DFT results

compound & space group & system & theory & remark & result \\
\hline
BaLa2ZnO5 & I4/mcm, No. 140 & Zn-site Au, site fraction 1/4 & DFT (r2SCAN) & - & lattice parameter along the a axis 6.933 Å; c 11.74 Å; mean distance between the dopant and its 4 nearest neighbours 2.157 Å; atomic volume change ΔΩ/Ω0 2.156 % \\
Nb2Te3 (1 0 0) & C2/m, No. 12 & 12.4-Å-thick slab & DFT (r2SCAN) & doubtful: this method may have relaxed the cell to another structure than the given one & γ_surf 0.1 J/m² \\
Ti2Nb3N5 (1 0 0) & C2/m, No. 12 & 10.2-Å-thick slab & hybrid DFT (HSE06) & doubtful: it includes the strain energy of another functional's geometry & γ_surf 1.6 J/m² \\
InGaGe2Te6 & P312 & - & rVV10 & - & B0 28 GPa \\
MoW3 & Fm-3m, No. 225 & - & DFT (PBEsol) & - & density of states within about 0.4 eV of the Fermi energy 0.519 states/eV per atom; Voigt–Reuss–Hill shear modulus 149.1 GPa; polycrystalline Young's modulus (Hill) 386.0 GPa; mixing energy relative to Mo and W in the Im-3m structure -4.612 meV atom⁻¹; Poisson's ratio νH in the Hill approximation 0.294; aggregate compressional wave velocity VP 5.451 km/s \\
SrCuAs & P63/mmc & Zn substituting for Cu, 1 in 8 & DFT (LDA) & doubtful: it includes the strain energy of another functional's geometry & substitutional energy 0.3 eV \\
D03 Fe3Ga & - & Fe-site Ge (next to 8 Fe), 8.33% Ge doping & PBEsol+DMFT & - & largest paramagnetic-state d-shell local moment at long times 2.292 μ_B; largest instantaneous d-shell magnetic moment 2.589 μ_B \\
TaSe2H & R3m & neutral Se vacancy (site 2 of 2), 28-atom cell & r²SCAN+D3(BJ) & - & mean outward NN displacement Δr around the defect -0.123 Å; maximum change in position of a host atom 0.281 Å \\
Li2PtAl & F-43m, No. 216 & neutral Li-on-Al antisite defect, 64-atom cell, μi = μi(pure element) & DFT (PBEsol) & - & energy of formation 1.1 eV \\
Pt2NiAl4 (10-10) & R-3m, No. 166 & 6.0-Å-thick slab & DFT (PBEsol) & - & density of states within about 0.2 eV of the Fermi energy 0.428 states/eV per atom \\
Sr2Cu2ZnO2S2 & I4/mmm & (100) surface, 4.0 Å film & DFT (PBEsol) & - & electron affinity 1.9 eV \\
rutile-type RuO2 & - & Ru-site Er, site fraction 1/8 & PET-OMat-S (machine-learned potential) & - & substitutional energy -5.2 eV \\
Y3Sc4InN8 & P-4m2, No. 115 & N-site O (site 2 of 4), site fraction 1/16 & DFT (r2SCAN) & - & lattice parameter along the a axis 4.689 Å; c 9.298 Å; mean distance between the dopant and its 6 nearest neighbours 2.376 Å; atomic volume change ΔΩ/Ω0 -0.351 % \\
Cs2SiH6 (1 1 0) & Fm-3m, No. 225 & 11.8-Å-thick slab & hybrid DFT (HSE06) & - & electron affinity 1.6 eV \\
La8CoPd3 & R-3m, No. 166 & - & MACE-MPA-0 (machine-learned potential) & doubtful: it relaxed to a cell whose proportions differ from the given one's by over 8% & Voigt–Reuss–Hill shear modulus 10.73 GPa; polycrystalline Young's modulus (Hill) 28.77 GPa; single-crystal elastic constant C11 45.17 GPa; single-crystal elastic constant C12 24.71 GPa; single-crystal elastic constant C13 24.58 GPa; single-crystal elastic constant C33 34.40 GPa \\
La2GaTe & Cmcm & (001) surface, 17.4 Å film & mBEEF & - & density of states within about 0.2 eV of the Fermi energy 0.732 states/eV per atom \\
Sr3Ga2GeSi & C2, No. 5 & - & hybrid DFT (HSE06) & - & density of states within about 0.4 eV of the Fermi energy 0.233 states/eV per atom \\
HfTiC2 & - & (100)-oriented film, approximately 10 Å thick, {110} in cubic notation, with molybdenum replacing the outermost titanium & DFT (r2SCAN) & - & density of states within about 0.2 eV of the Fermi energy 0.396 states/eV per atom \\
TiMnIr2Co2Al2 & P-4m2 & neutral Ti-on-Al antisite (site 2 of 2), 32-atom cell, from the pure elements & DFT (PBEsol) & - & energy of formation 0.5 eV \\
Ta3Os & P4/mmm, No. 123 & - & DFT (r2SCAN) & - & density of states within about 0.4 eV of the Fermi energy 0.430 states/eV per atom \\
SrAu2Cu & R-3m & - & DFT (PBEsol) & - & lowest zone-centre optic mode frequency (negative when imaginary) 72.43 1/cm \\
TiNbWAl5 & P4/mmm, No. 123 & - & DFT (PBEsol) & - & density of states within about 0.4 eV of the Fermi energy 0.584 states/eV per atom \\
MgY2Te4 (1 1 0) & C2/m, No. 12 & 12.2-Å-thick slab & hybrid DFT (HSE06) & - & calculated minimum direct band gap 2.194 eV \\
Ag2CdSnTe2SSe & P1 & - & hybrid DFT (HSE06) & - & density 5.628 g/cc; mean nearest-neighbour distance 2.584 Å; lattice parameter along the a axis 6.152 Å; b 6.165 Å; c 7.620 Å; average bond length from S to its 4 closest atoms 2.537 Å \\